{"compound": "monoclinic HfO2", "space_group": "P2_1/c, monoclinic", "system": "C–Si complex (C_O–Si_Hf), on the O site with 4 Hf neighbours at a mean 2.20 Å, net spin 0 μB at charge +2 and 1 μB at charge +1, in a metastable form at charge +2", "method": "r²SCAN + one-dimensional multiphonon theory with HSE06 coupling", "remark": "it has rearranged away from the named sites; one charge is never the lowest (negative U); other routes probably dominate; depends on where the coupling is taken; such values missed their lab check badly, and real capture can be far faster", "direct multiphonon capture cross-section at 300 K (electron capture at charge +2) [cm²]": 1.7e-21}
{"compound": "monoclinic ZrO2", "system": "Tc atom occupying a Zr lattice site (Tc_Zr), charge 0, spin 3/2, about C1 symmetry, nucleus: Zr with 7 O at 2.06 to 2.29 Å, 3.36 Å from the atom with the most spin", "method": "HSE06", "remark": "not checked against measurements", "quadrupole coupling eQVzz/h of ⁹¹Zr [MHz]": -27.3, "field-gradient asymmetry η": 0.12}